Computed values

| crystal | system | theory | remark | segregation energy at the most favorable site relative to the corresponding bulk Al<sub>3</sub>Sc site, negative if segregating [eV] |
|---|---|---|---|---|
| Mo at the Al site of the Σ11 (113) symmetric tilt grain boundary about [1-10] in L1₂ Al<sub>3</sub>Sc | 0.9 solute atoms/nm² | RPBE | not checked against measurements | -0.03 |